Simulation summary

Calculations on ZnMe2 adsorbed on bare Mo(110) (molecularly adsorbed at 0.89 per nm²) with r2SCAN+rVV10 (remark: this method missed its lab check; at best metastable, as a reacted form is lower in r2SCAN+rVV10) yield a ΔE_ads (negative means binding) of -1.65 eV. With ωB97M-V//r2SCAN+rVV10, we obtain for NMe3 adsorbed on amorphous SiO2 with 4.1 F per nm² (molecularly adsorbed at 0.69 per nm²) (remark: not checked against measurements; one small patch, and a learned potential made the glass; the surface is metastable, as it has a lower form) a ΔE_ads (negative means binding) of -0.66 eV. With RPBE-D3//r2SCAN+rVV10, we obtain for NbCl₅ on clean α-Al₂O₃(0001) (molecularly adsorbed at 0.73 per nm²) (remark: not checked against measurements; at best metastable, as a reacted form is lower in r2SCAN+rVV10) a ΔE_ads (negative means binding) of -2.59 eV. With ωB97M-V//r2SCAN+rVV10, we obtain for tBuNH2 adsorbed on Si(100)-(2×1), with one OH and one H on each dimer, and every OH on the same side of the row (coverage 0.85 per nm², intact) (remark: not checked against measurements) a ΔE_ads (negative means binding) of -0.85 eV. With ωB97M-V//r2SCAN+rVV10, we obtain for NbCl₅ on fluorinated monoclinic HfO₂(-111) with 18.3 F/nm² (molecularly adsorbed at 0.76 per nm²) (remark: not checked against measurements; partly dissociated, with a bond stretched by over 18%; the surface is metastable, as it has a lower form; a bond of the surface opens) a ΔE_ads (negative means binding) of -1.33 eV. With rev-vdW-DF2//r2SCAN+rVV10, we obtain for GaMe3 adsorbed on hydroxylated anatase TiO2(001), with 4.7 terminal OH per nm² (molecularly adsorbed at 0.78 per nm²) (remark: not checked against measurements; the real surface's reconstruction is left out) a ΔE_ads (negative means binding) of -0.73 eV. With r2SCAN+rVV10//rev-vdW-DF2, we obtain for Ru(acac)3* on the Ru(10-15) surface (acac: acetylacetonate) (remark: the same calculation in rev-vdW-DF2 missed its lab check) a binding energy to the surface (negative if bound) of -6.42 eV and a reaction energy to form it from solid ruthenium and gaseous CH₄, H₂O and H₂ of 12.49 eV.